Calculated properties

crystal	space group	system	functional	result	expt.
TlSbTe2	R-3m	-	r²SCAN	crystal density 7.05 g/cc; formation energy with respect to competing phases -24 meV atom⁻¹; E<sub>coh</sub> per atom 2.54 eV atom⁻¹	density = 7.26 g/cm³
ZnGa2SnAs4	I-4	(001) surface	r²SCAN	surface energy 0.85 J/m²	-
(010)-oriented RbTeO<sub>3</sub> surface	C2/c, no. 15	-	r²SCAN	surface energy 0.35 J/m²	-
KFe<sub>6</sub>GeTe<sub>2</sub>Se<sub>6</sub>	Imm2, no. 44	-	r²SCAN	volume 24.6 Å³ per atom	-
Sr<sub>4</sub>PtAs<sub>2</sub>	I-42d, no. 122	temperature: 900, bands: hse06, carriers: electrons, doping: 19	strained cells' levels (r2SCAN, without spin-orbit coupling)	electron deformation potential 2.1 eV	-
HgInGaTe<sub>4</sub>	P2<sub>1</sub>2<sub>1</sub>2<sub>1</sub>, no. 19	-	r2SCAN+rVV10	calculated E<sub>P</sub> at the smallest direct gap 4.45 eV; calculated absorption onset relative to the band gap 0.21 eV	-
BaAc<sub>2</sub>ZnTe<sub>5</sub>	I4/mcm, no. 140	-	HSE	calculated electronic band gap 1.24 eV	-
Mg4Sn3GeN8	Pm	-	r2SCAN+rVV10	formation energy per atom -0.60 eV atom⁻¹	-
LiCuIn2Te4	I-42m	-	DD-r2SCANH with spin-orbit coupling	calculated electronic band gap 1.07 eV	-
Li2CdZn2Ge3P4S4	P-4	-	HSE	volume 20.7 Å³ per atom	-
Sr<sub>3</sub>AgCu<sub>2</sub>O<sub>6</sub>	Cmcm, no. 63	-	r2SCAN+U	volume 14.8 Å³ per atom	-
(103)-oriented InAl<sub>3</sub>As<sub>4</sub> surface	I-42m, no. 121	-	r2SCAN+rVV10	surface energy 1.07 J/m²	-